First-principles data

1. orthorhombic Zn₃AgBa₄ (space group Pmm2): HISS density of states within about 0.4 eV of the Fermi level 0.798 states/eV per atom
2. trigonal Ti₆GeSi₂ (space group P31m), magnesium incorporated on the titanium sublattice (11-fold site), 1 in 18: DFT-r2SCAN density of states within about 0.4 eV of the Fermi level 0.671 states/eV per atom
3. Ti2BrI5 (space group Amm2): rVV10 density of states within about 0.4 eV of the Fermi level 0.806 states/eV per atom, largest spin moment on one atom 0.011 μB
4. trigonal MnTiTe₄ (space group P3̄m1), neutral antisite titanium on the tellurium sublattice (next to 3 Mn), 24-atom cell: mBEEF (remark: doubtful) density of states within about 0.4 eV of the Fermi level 0.440 states/eV per atom, spin polarisation near the Fermi level 35.64 %, net spin moment of the cell 12.11 μB, largest spin moment on one atom 3.669 μB
5. YAg5 (space group F-43m), Zn substituting for Ag (6-fold site), 1 in 20: r2SCAN+SOC density of states within about 0.4 eV of the Fermi level 0.457 states/eV per atom
6. ScZr3Zn8 (space group P3m1), Mg substituting for Zr (next to 12 Zn and 4 Zr), 1 in 9: DFT-r2SCAN density of states within about 0.4 eV of the Fermi level 0.788 states/eV per atom
7. tetragonal AlZnCa₄ (space group P4/mmm), neutral antisite aluminum on the zinc sublattice, 24-atom cell: DFT-HSE06 density of states within about 0.4 eV of the Fermi level 0.565 states/eV per atom
8. gamma-Ni₃₁Si₁₂, neutral vacant nickel site (site 8 of 8), 43-atom cell: DFT-HSE06 density of states within about 0.4 eV of the Fermi level 0.393 states/eV per atom
9. Ni12AgSn3 (space group P4/mmm), Co substituting for Ni (site 1 of 5), 8.33% Co: DFT-PBEsol density of states within about 0.4 eV of the Fermi level 1.059 states/eV per atom, spin polarisation near the Fermi level -27.89 %, net spin moment of the cell 3.348 μB, largest spin moment on one atom 1.811 μB
10. Ir5Al (space group Cmmm): DFT-r2SCAN density of states within about 0.4 eV of the Fermi level 0.810 states/eV per atom
11. D022 Al₃V: LAK density of states within about 0.4 eV of the Fermi level 0.242 states/eV per atom
12. cubic Co₂La (space group Fd3̄m), iron incorporated on the cobalt sublattice, 1 in 16: DFT-r2SCAN (remark: doubtful) density of states within about 0.4 eV of the Fermi level 0.798 states/eV per atom, spin polarisation near the Fermi level -42.04 %, net spin moment of the cell 12.68 μB
13. RhNiCu2Al4 (space group C2), Pt substituting for Ni, 1 in 4: DFT-HSE06 density of states within about 0.4 eV of the Fermi level 0.248 states/eV per atom
14. trigonal MoTiSi₂C₄ (space group P3m1), neutral vacant silicon site (site 2 of 2), 32-atom cell: DFT-r2SCAN density of states within about 0.4 eV of the Fermi level 0.242 states/eV per atom
15. orthorhombic Ga₃AgAu₄La₂ (space group C222), cobalt incorporated on the gold sublattice (site 2 of 3), 1 in 12: r2SCAN+rVV10 density of states within about 0.4 eV of the Fermi level 0.532 states/eV per atom, spin polarisation near the Fermi level 1.46 %, net spin moment of the cell 1.273 μB, largest spin moment on one atom 1.608 μB
16. orthorhombic Pt₃NiV₆ (space group Amm2): SOGGA density of states within about 0.4 eV of the Fermi level 0.893 states/eV per atom
17. hexagonal CuPt₃Y₂ (space group P6₃/mmc), tantalum incorporated on the yttrium sublattice, 1 in 12: DFT-r2SCAN density of states within about 0.4 eV of the Fermi level 0.466 states/eV per atom
18. triclinic Nb₄Hf₃C₂N₅ (space group P1), phosphorus incorporated on the nitrogen sublattice (site 3 of 5), 1 in 10: GAM (remark: doubtful: the cells may differ in a second way, such as a distortion that only some of them made, so their differences needn't come from the stated change) density of states within about 0.4 eV of the Fermi level 0.309 states/eV per atom
19. orthorhombic MnYSi (space group Pnma), neutral vacant manganese site, 24-atom cell: DFT-HSE06 density of states within about 0.4 eV of the Fermi level 0.431 states/eV per atom, spin polarisation near the Fermi level -10.80 %, net spin moment of the cell 3.817 μB, largest spin moment on one atom 4.152 μB
20. tetragonal NbTi₂CN₂ (space group I4/mmm), neutral vacant carbon site, 30-atom cell: r2SCAN+rVV10 density of states within about 0.4 eV of the Fermi level 0.392 states/eV per atom
21. trigonal MoWTa₂C₄ (space group P3m1), niobium incorporated on the tantalum sublattice (site 1 of 2), 1 in 8: r2SCAN+SOC density of states within about 0.4 eV of the Fermi level 0.464 states/eV per atom
22. trigonal CuSrTeO₆ (space group P312), neutral hydrogen interstitial, 27-atom cell: r2SCAN+D3(BJ)-ATM density of states within about 0.4 eV of the Fermi level 0.154 states/eV per atom, spin polarisation near the Fermi level 66.50 %, net spin moment of the cell 4 μB, largest spin moment on one atom 1.009 μB
23. HfTiN2 (space group C2/m): optB86b-vdW density of states within about 0.4 eV of the Fermi level 0.394 states/eV per atom
24. tetragonal Hf₇C₂N₅ (space group I4/mmm): rMS-RPBEl density of states within about 0.4 eV of the Fermi level 0.239 states/eV per atom